DFT results

We ran HSE06 on a Si dangling bond (backed by two Si and one Ge, a model of the Pb1 centre) near the interface of SiO2 on strained Si0.75Ge0.25(001), lattice-matched in-plane to Si (1.0 Å into the Si0.75Ge0.25 from interface 1, total charge 0, reaction: Si-H → bare Si + H in a nearby bond) (remark: one path at one site in one model; this method missed its lab check) and found that its forward activation energy is 2.67 eV, its E_a,rev is 0.63 eV and its ΔE = E_final − E_initial is 2.04 eV.
We ran r2SCAN+rVV10 on a near-interface Ge dangling-bond defect backed by one Ge and two Si at SiO2 on relaxed Si0.5Ge0.5(001) (0.9 Å into the Si0.5Ge0.5 from interface 1, total charge 0, reaction: Ge• + H2 → Ge-H + H) (remark: one path at one site in one model; the released atom ends up bonded, not free; the same calculation in HSE06 missed its lab check) and found that its forward activation energy is 1.36 eV, its E_a,rev is 1.17 eV and its ΔE = E_final − E_initial is 0.18 eV.
When an O vacancy near the interface of SiO2 on both polar faces of 4H-SiC (3.5 Å into the amorphous SiO2 from interface 1, the Si face, (0001), of 4H-SiC against SiO2, total charge 0, reaction: Si-Si + H2 → Si-H + H-Si) is calculated with RPBE (remark: one path at one site in one model; not checked against measurements), the forward activation energy is 1.78 eV, the E_a,rev is 2.67 eV and the ΔE = E_final − E_initial is -0.90 eV.
When an O vacancy near the interface of SiO2 on the polar faces of GaN (3.0 Å into the amorphous SiO2 from interface 1, the Ga face, (0001), of GaN against SiO2, total charge 0, reaction: Si-Si + H2 → Si-H + H-Si) is calculated with RPBE (remark: one path at one site in one model; may include a change elsewhere in the stack; not checked against measurements), the forward activation energy is 2.53 eV, the E_a,rev is 2.41 eV and the ΔE = E_final − E_initial is 0.12 eV.
When a near-interface O vacancy in HfO2/SiO2/strained Si0.75Ge0.25(001) (in-plane lattice constant of Si) (0.7 Å into the amorphous SiO2 from interface 1, the upper (001) face of Si0.75Ge0.25 against SiO2, total charge +1, reaction: among the atoms of Si-H-Si, a step that breaks Si-H and forms Si-Si and O-H) is calculated with HSE06 (remark: one path at one site in one model; a more direct path may be much lower; not checked against measurements), the forward activation energy is 2.31 eV.
When an O vacancy near the interface of GeO2 on Ge(001) (0.6 Å into the amorphous GeO2 from interface 1, total charge 0, reaction: Ge-Ge + H2 → Ge-H + H-Ge) is calculated with HSE06 (remark: one path at one site in one model; the bonds that change differ from those named; may include a change elsewhere in the stack; not checked against measurements), the forward activation energy is 1.08 eV, the E_a,rev is 1.87 eV and the ΔE = E_final − E_initial is -0.79 eV.
When regular network Si-O bond near the interface of a-InGaZnO4 with an a-SiO2 overlayer (0.1 Å into the amorphous InGaZnO4 from interface 2, total charge 0, reaction: Si-O + H2O → Si-OH + H-O) is calculated with RPBE (remark: one path at one site in one model; not checked against measurements), the forward activation energy is 1.30 eV.
When regular network Hf-O bond near the interface of a-SiO2 with an a-HfO2 overlayer (2.1 Å into the amorphous HfO2 from interface 1, total charge 0, reaction: among the atoms of Hf-O + H2O, a step that breaks Hf-O, Hf-O, Hf-O and O-H and forms Hf-O, Hf-O, Hf-O, Hf-O, Hf-O and O-H) is calculated with r2SCAN (remark: one path at one site in one model; a more direct path may be much lower; not checked against measurements), the forward activation energy is 2.28 eV and the E_a,rev is 0.82 eV.
We ran HSE06 on regular O site near the interface between amorphous InGaZnO4 and amorphous Al2O3 on top of it (1.6 Å into the amorphous InGaZnO4 from interface 2, total charge +1, reaction: O-H → H on another O, sought towards the channel's middle) (remark: one path at one site in one model; an end point may not be fully relaxed; may include a change elsewhere in the stack; the reactants have a lower arrangement; not checked against measurements) and found that its forward activation energy is 0.05 eV.
When an N vacancy near the interface of Si3N4 on the polar faces of GaN (1.5 Å into the amorphous Si3N4 from interface 1, the Ga face, (0001), of GaN against Si3N4, total charge +1, reaction: the N vacancy + H2 → 2 H on its cations) is calculated with HSE06 (remark: one path at one site in one model; the bonds that change differ from those named; not checked against measurements), the forward activation energy is 0.61 eV, the E_a,rev is 1.00 eV and the ΔE = E_final − E_initial is -0.39 eV.
When a •N=Si2 center near the interface of Si3N4 on Si(001) (1.6 Å into the amorphous Si3N4 from interface 1, total charge +1, reaction: among the atoms of N-H + H on an anion, a step that breaks Si-Si, N-H and N-H and forms Si-N, Si-H and N-H) is calculated with r2SCAN (remark: one path at one site in one model; a more direct path may be much lower; more than one step, with one saddle converged; not checked against measurements), the forward activation energy is 3.58 eV and the E_a,rev is 4.16 eV.
When trivalent Si center back-bonded to two N atoms and one O atom near the Si(001)/Si2N2O interface (3.5 Å into the amorphous Si2N2O from interface 1, total charge 0, reaction: Si• + H2O → Si-OH + H) is calculated with r2SCAN (remark: one path at one site in one model; the released atom ends up bonded, not free; not checked against measurements), the forward activation energy is 1.12 eV, the E_a,rev is 1.26 eV and the ΔE = E_final − E_initial is -0.14 eV.
When oxygen vacancy near the Al2O3/GaN(0001) interface (0.8 Å into the amorphous Al2O3 from interface 1, the Ga face, (0001), of GaN against Al2O3, total charge 0, reaction: the O vacancy + H2 → 2 H on its cations) is calculated with r2SCAN (remark: one path at one site in one model; not checked against measurements), the forward activation energy is 1.25 eV, the E_a,rev is 2.16 eV and the ΔE = E_final − E_initial is -0.91 eV.
When a Si dangling bond (backed by three Si, a model of the Pb1 centre) near the interface of Si4O5N2 on a Si(001) substrate (1.0 Å into the Si from interface 2, total charge 0, reaction: among the atoms of Si-F + H2O, a step that breaks Si-F and Si-O and forms Si-O and Si-F) is calculated with HISS (remark: one path at one site in one model; a more direct path may be much lower; not checked against measurements), the forward activation energy is 2.55 eV and the E_a,rev is 1.59 eV.
We ran RPBE on a three-N-backed Al dangling-bond trap near Si3N4 on polar-face Al0.25Ga0.75N (0.7 Å into the Al0.25Ga0.75N from interface 1, the metal face, (0001), of Al0.25Ga0.75N against Si3N4, total charge 0, reaction: Al• + H2 → Al-H + H) (remark: one path at one site in one model; the H2 is bound to the site; the released atom ends up bonded, not free; not checked against measurements) and found that its forward activation energy is 0.57 eV, its E_a,rev is 1.27 eV and its ΔE = E_final − E_initial is -0.69 eV.
When a Si dangling bond (backed by two Si and one O) near the interface of La-doped HfO2/SiO2 on Si(001) (0.5 Å into the Si from interface 1, the upper (001) face of Si against SiO2, total charge 0, reaction: Si• + H2 → Si-H + H) is calculated with RPBE (remark: one path at one site in one model; the released atom ends up bonded, not free; may include a change elsewhere in the stack; the same calculation in HSE06 missed its lab check), the forward activation energy is 1.04 eV.
When a Si dangling bond (backed by two Si and one O) near the interface of SiO2 on Si(001) under 1.5% biaxial tension (0.7 Å into the Si from interface 2, total charge 0, reaction: Si• + H2 → Si-H + H) is calculated with LC-ωPBE (remark: one path at one site in one model; the released atom ends up bonded, not free; the same calculation in HSE06 missed its lab check), the forward activation energy is 0.81 eV.
We ran r2SCAN on a Ga dangling bond (backed by three N) near the interface of Al2O3 on Al0.25Ga0.75N(0001) (0.9 Å into the Al0.25Ga0.75N from interface 1, the Ga face, (0001), of Al0.25Ga0.75N against Al2O3, total charge 0, reaction: Ga-H + H′2 → Ga-H′ + HH′) (remark: one path at one site in one model; not checked against measurements) and found that its forward activation energy is 1.11 eV, its E_a,rev is 1.47 eV and its ΔE = E_final − E_initial is -0.36 eV.
When an O vacancy near the interface of orthorhombic Hf0.5Zr0.5O2(100) on amorphous SiO2 (5.0 Å into the amorphous SiO2 from interface 1, total charge 0, reaction: Si-Si + a free H atom → Si• + H-Si, or a bridge of H) is calculated with r2SCAN+rVV10 (remark: one path at one site in one model; may include a change elsewhere in the stack; the start is hardly a minimum; not checked against measurements), the forward activation energy is 0.00 eV and the ΔE = E_final − E_initial is -1.53 eV.
When missing O atom near the interface of amorphous Al2O3 with amorphous InGa3Zn2O8 (2.3 Å into the amorphous InGa3Zn2O8 from interface 2, total charge +1, reaction: H in the O vacancy → the vacancy + H on a nearby anion) is calculated with r2SCAN (remark: one path at one site in one model; not checked against measurements), the forward activation energy is 1.24 eV.
When missing O atom near the interface of amorphous Al2O3 with amorphous InGaZn4O7 (6.7 Å into the amorphous InGaZn4O7 from interface 2, total charge +2, reaction: H in the O vacancy + H on a nearby anion → the vacancy + H2) is calculated with r2SCAN (remark: one path at one site in one model; may include a change elsewhere in the stack; not checked against measurements), the forward activation energy is 1.56 eV, the E_a,rev is 0.75 eV and the ΔE = E_final − E_initial is 0.82 eV.
When an O vacancy near the Al2O3/As-terminated In0.5Ga0.5As(001) interface (1.0 Å into the amorphous Al2O3 from interface 1, the upper As-terminated (001) face of In0.5Ga0.5As against Al2O3, total charge 0, reaction: the O vacancy + H2 → 2 H on its cations) is calculated with HSE06 (remark: one path at one site in one model; not checked against measurements), the forward activation energy is 0.63 eV.
We ran HSE06 on an O vacancy near the interface of HfO2 on Si(001) (1.1 Å into the amorphous HfO2 from interface 1, the upper (001) face of Si against HfO2, total charge +1, reaction: H in the O vacancy → the vacancy + H on a nearby anion) (remark: one path at one site in one model; not checked against measurements) and found that its forward activation energy is 1.51 eV.
When an Ga3≡N• dangling bond near the HfO2/GaN(0001) interface (1.1 Å into the GaN from interface 2, the N face, (000-1), of GaN against HfO2, total charge 0, reaction: N• + H2 → N-H + H) is calculated with LC-ωPBE (remark: one path at one site in one model; the released atom ends up bonded, not free; may include a change elsewhere in the stack; the start is hardly a minimum; not checked against measurements), the forward activation energy is 0.10 eV and the ΔE = E_final − E_initial is -1.34 eV.